With DFT-PBEsol, we obtain for the (100) face of strontium cobalt technetium oxide Sr2CoTcO6 (I4/m) (10.9 Å thin film) (remark: not the ground state) a work function of 4.56 eV.

With TASK, we obtain for the (101) face of tantalum manganese silicide Ta4MnSi (P4/mcc) (7.8 Å thin film) a work function of 3.85 eV.

Calculations on a (101) film of Sc5Cu4Al (about 13 Å thick ({510} on the underlying cubic axes), with Pd for the outermost Cu) with GAM (remark: doubtful) yield a work function of 3.63 eV.

Calculations on the (110) surface of MgMnAu2 (Fm-3m) (4.5 Å film) with DFT-PBEsol yield a work function of 4.16 eV.

Calculations on a Se_Te center (5-fold site) in a sheet of InSbTe2 (sublattice concentration 1/16) with DFT (r2SCAN) yield a work function of 4.00 eV.

With hybrid DFT (HSE06), we obtain for the (010) face of Fe-Pt-Ga compound FePt3Ga (C2/c) (14.5 Å thin film) a work function of 5.10 eV.

With optPBE-vdW, we obtain for the (0001) face of Mn-Au compound MnAu3 (P6_3/mmc) (9.4 Å thin film) (remark: not the ground state) a work function of 4.96 eV.

With DFT (r2SCAN), we obtain for the (110) face of Zr-Ti-Zn compound Zr4TiZn (P4/mmm) (6.5 Å thin film) a work function of 3.91 eV.